DFT results

Formula, Symmetry, Functional, Remark, Total energy with respect to the I-42d structure [meV atom⁻¹]
AgAlS2, R-3m, MS2, doubtful: it includes the strain energy of another functional's geometry, 22.95
germanium(IV) sulfide, "Pa-3, #205", DFT (LDA), doubtful: it includes the strain energy of another functional's geometry, 201.6
copper indium sulfide, "P3m1, #156", DFT-PBEsol, -, 74.86